Calculated properties

## Ba2CuAgO8 (space group P1)
PBEsol results
remark: doubtful: it relaxed to a cell whose proportions differ from the given one's by over 8%
static εr: 12.6